low-density amorphous InGaZnO$_4$ (5.24 g/cm³), Ga atom (neighbours O at 1.81, 1.85, 1.86 and 1.87 Å; nearest metal Zn at 2.99 Å; 2.36 Å from the defect) at interstitial H (charge +1; as a hydroxyl; nearest metals Ga at 2.4 Å, Zn at 2.4 Å, In at 3.1 Å, Ga at 3.3 Å and Ga at 3.3 Å) by LAK on r2SCAN geometries (remark: such values missed their lab check; a learned potential made the glass) => quadrupole interaction constant C_Q of the ⁷¹Ga nucleus -14.4 MHz, η$_Q$ 0.75